First-principles data

r2SCAN meta-GGA run on trigonal SmTh2N2F5 [#156] finished: heat of formation = -3.6 eV per atom